rev-vdW-DF2 predicts that CH$_{3}$N(CH$_{3}$)CH$_{2}$C(CH$_{2}$)O* dissociation to CH$_{3}$N(CH$_{2}$)CH$_{2}$C(CH$_{2}$)O* + H* at the (111) surface of copper has a r(C···H) of the scissile bond in the transition structure of 1.95 Å, a TS imaginary mode frequency with a frozen slab (absolute value) of 353 cm-1, a q$_{ads}$(TS), net Bader charge of -0.35 e and a zero-point energy correction to the forward activation energy of -0.21 eV.

a collision-limit estimate on ωB97M(2)//PBE0-D3(BJ) gives the gas-phase reaction Be(NH2)2 → Be(NH2) + NH2 (remark: not checked against measurements) a log10 of an upper bound on the high-pressure rate constant in s⁻¹ at 200 °C of -35.2, a log10 of an upper bound on the high-pressure rate constant in s⁻¹ at 300 °C of -25.9 and a log10 of an upper bound on the high-pressure rate constant in s⁻¹ at 400 °C of -19.4.

hybrid DFT (HSE06) gives Y on Hf's site in monoclinic HfO2 [P21/c] (charge +1, spin 1, about C1 symmetry, nucleus: O with 2 Hf at 2.14 to 2.17 Å and 1 Y at 2.36 Å, with the most spin) (remark: a lower, rearranged state exists) a N$_{p}$↑ − N$_{p}$↓ in the atom's PAW sphere of 0.649 electrons.

DFT (r2SCAN) gives an O atom (bonded to 1 In, 1 Ga and 2 Zn; 3.04 Å from the defect) at an O vacancy (charge +2; the missing O was bonded to 2 In and 1 Ga; nearest metals In at 2.3 Å, In at 2.4 Å, Ga at 2.6 Å, Zn at 3.4 Å and Ga at 3.5 Å) in amorphous In-Ga-Zn oxide (In:Ga:Zn = 3:1:2) (remark: not checked against measurements; a learned potential made the glass; without the cell's charged background, about 0.2 eV higher per unit of positive charge; with the core hole its sign may differ) an initial-state O 1s core-level binding energy shift relative to the O average in the defect-free film of 1.44 eV and a ΔE$_{B}$(O 1s, initial state) with respect to the same site in the defect-free cell of 0.49 eV.

PBEsol on r2SCAN geometries predicts that the point defect Li$_{\mathrm{Co}}$ in cubic cobalt disilicide [#225] (remark: not checked against measurements) has a defect formation energy of dissolved Li, chemical potentials fixed by bulk Li and bulk Co of 2.49 eV.

DFT (r2SCAN) predicts that the Σ27 (115)[1-10] symmetric tilt grain boundary in fluorite NiSi2 has a nearest-neighbor Ni-Ni distance (shortest) of 2.52 Å, a shortest Ni–Si interatomic distance of 2.23 Å and a nearest-neighbor Si-Si distance (shortest) of 2.39 Å.

r2SCAN+rVV10 gives one N2 molecule in a-HfSiO$_{4}$ (transition state, bottleneck of one cell, ring atoms: 2 Hf, 6 Si and 8 O, center to nearest atom of unperturbed glass: 1.5 Å, shortest contact: 2.46 Å for N–O) (remark: a learned potential made the glass; bonds of the glass change) a highest harmonic frequency from the guest-only partial Hessian of 2470 cm-1, a 2nd highest harmonic frequency of the guest (host atoms fixed) of 280 cm-1, a harmonic vibrational frequency of the guest's 3rd highest mode with the glass atoms frozen of 240 cm-1, a 4th largest harmonic wavenumber of the guest species with the host immobilized of 180 cm-1 and a 5th largest harmonic wavenumber of the guest species with the host immobilized of 150 cm-1.

DFT (r2SCAN) gives O-site Cl in amorphous In-Zn mixed oxide ([In]:[Zn] = 1:1) (charge -1, as a chloride ion, with two electrons trapped near it, with Cl bonded to In at 2.53 Å, Zn at 2.54 Å, In at 2.76 Å) (remark: a learned potential made the glass; in a larger cell the conduction band may take its electrons) a highest harmonic wavenumber of the defect with the host atoms frozen of 261 cm-1 and an AIM charge q(Cl) of that atom of -0.66 e.

RPBE//r2SCAN+rVV10 predicts that the reaction GaCH3(g) + H* → GaH(CH3)* (insertion in a surface bond) at a surface P atom on H-covered GaP(001)-2×2 (1 H atom per dimer, A$_{cell}$ = 1.18 nm²) (remark: not checked against measurements) has an adsorption energy before reaction (negative if bound) of -0.09 eV and an energy of reaction, from isolated reactants to product of -0.88 eV.

DFT (r2SCAN) predicts that Ru interstitial in hydrogenated amorphous silicon nitride (a-SiN:H, 20 at.% H) (most stable site in each amorphous cell, cell-averaged) (remark: not checked against measurements; the glass is a bond-switching model) has a (+/2+) double donor level above the valence band of 0.83 eV, a (0/+) donor level above the valence band of 1.25 eV and a (−/0) acceptor level above the valence band of 2.44 eV.

ωB97M-V//ωB97X-D3(BJ) gives gaseous InClBr (name: bromochloroindium) a contribution of indium 5s atomic orbitals to the molecular orbital holding the excess electron in the relaxed anion of 42 %, a contribution of bromine 4p atomic orbitals to the molecular orbital holding the excess electron in the relaxed anion of 25 %, a contribution of chlorine 3p atomic orbitals to the molecular orbital holding the excess electron in the relaxed anion of 16 %, a contribution of indium 5p atomic orbitals to the molecular orbital holding the excess electron in the relaxed anion of 13 % and an RMS radius of the excess-electron orbital in the relaxed anion of 2.3 Å.

ωB97M-V/SMD//B3LYP-D4 predicts that the transition state in the aqueous cleavage of the Ge-H bond of Ge(GeH3)3-H (a cluster model of germanium) by water (3 further explicit waters, in pure water, direct path with no adduct; at this point: Ge-O forms, Ge-H breaks and 4 H transfers) has a WBI of the Ge–H bond to the leaving group of 0.52, an IAO net charge q(Ge) of the central atom of 0.24 e, a leaving H atom charge (IAO) of -0.30 e and a Wiberg bond order (WBO) of the forming germanium–oxygen bond of 0.35.